[PBEsol] cubic Cr-Al compound CrAl3 in No. 221: magnetic moment per atom = 0.64 μB per atom
[revPBE] rutile MoO2 in No. 136: magnetic moment per atom = 0.67 μB per atom
[optB88-vdW] trigonal Ge2 Sb1 Te5 V1 in No. 156: magnetic moment per atom = 0.23 μB per atom
[PBE] Zr5Co3B in P63/mcm: magnetic moment per atom = 0.00 μB per atom
[r2SCAN] tetragonal W-Ti compound W4Ti3 in No. 107: magnetic moment per atom = 0.34 μB per atom
[PBE] cubic Pt-Fe compound PtFe in No. 221, at 7.5 GPa: magnetic moment per atom = 1.69 μB per atom [expt.: PtFe (L1_0, P4/mmm) at ambient pressure: saturation moment per atom 1.7 μB (approximate value, magnetometry)]
[WC] FeNiB in Ima2, +2.4% biaxial strain in the (001) plane: magnetic moment per atom = 0.70 μB per atom
[PBEsol] monoclinic Cr3Te4, spins alternating (010) planes: magnetic moment per atom = 0.00 μB per atom [expt.: Cr3Te4 (monoclinic, C2/m): saturation moment per atom 0.986 μB]
[PBEsol] orthorhombic palladium cobalt silicide (Pd4Co2Si3) in No. 38: magnetic moment per atom = 0.08 μB per atom
[PBE] hexagonal vanadium rhenium selenide (VReSe4) in No. 187, on the lattice of MoReSe4: magnetic moment per atom = 0.18 μB per atom
[PBE] orthorhombic barium strontium ruthenium oxide (BaSrRu2O6) in No. 38, -1.5% biaxial strain in the (100) plane: magnetic moment per atom = 0.10 μB per atom
[PBE+U] Li3Cr2SbO6 in C2/m: magnetic moment per atom = 0.00 μB per atom
[PBE] tetragonal Co-Ni-Al compound CoNiAl in No. 107: magnetic moment per atom = 0.38 μB per atom
[LDA] cubic Cu-Pd-Ni-Sn compound CuPdNiSn in No. 216, on the lattice of CuPdNiGa: magnetic moment per atom = 0.00 μB per atom
[r2SCAN] cubic strontium ruthenium oxide (SrRuO3) in No. 221, on the lattice of SrHfO3: magnetic moment per atom = 0.48 μB per atom [expt.: unstrained SrRuO3 (orthorhombic): saturation moment per atom 0.28 μB (low temperature)]
[PW91] NbFe in Cmmm (remark: not the ground state): magnetic moment per atom = 0.75 μB per atom
[PBEsol] Fe2Mn in P-3m1 (remark: not the ground state): magnetic moment per atom = 0.41 μB per atom
[PBEsol] ilmenite-type MnGeO3 in R-3, at 15 GPa: magnetic moment per atom = 0.00 μB per atom
[PBE+U] monoclinic strontium magnesium nickel fluoride (Sr4Mg3NiF16) in No. 8: magnetic moment per atom = 0.08 μB per atom
[r2SCAN] tetragonal thulium vanadium oxide (TmVO4) in No. 141: magnetic moment per atom = 0.33 μB per atom
[PBE] trigonal C1 In1 Sn1 V1 in No. 156, at 2 GPa: magnetic moment per atom = 0.09 μB per atom
[WC] monoclinic chromium chloride (Cr2Cl5) in No. 15: magnetic moment per atom = 1.00 μB per atom
[PBEsol] trigonal Co-Pd compound Co3Pd in No. 164, +3% uniaxial strain along [0001], other dimensions held: magnetic moment per atom = 1.33 μB per atom
[WC] orthorhombic As1 Mn1 S1 in No. 62 (remark: not the ground state): magnetic moment per atom = 1.30 μB per atom
[PBE] trigonal titanium rhenium molybdenum sulfide (Ti2ReMoS8) in No. 156: magnetic moment per atom = 0.04 μB per atom
[HSE03] F12 Mn1 Sb2, ultrathin sheet, +1.5% uniaxial strain in its plane, at right angles to a shortest lattice vector, other dimensions held: magnetic moment per atom = 0.33 μB per atom
[MS2] rhombohedral chromium tin nitride (Cr3SnN) in No. 166: magnetic moment per atom = 0.00 μB per atom
[r2SCAN] cubic manganese indium oxide (Mn2InO4) in No. 227: magnetic moment per atom = 1.29 μB per atom
[HSE06] trigonal Pt1 Se2 Te2 Ti1 in No. 164, at 4 GPa: magnetic moment per atom = 0.06 μB per atom
[HSE06] trigonal Mn6 S1 Se4 Te1 in No. 156: magnetic moment per atom = 2.50 μB per atom
[r2SCAN] orthorhombic iron nickel boride (Fe3NiB4) in No. 44: magnetic moment per atom = 0.62 μB per atom
[PBE] NaCrTeS4 in P2/m: magnetic moment per atom = 0.43 μB per atom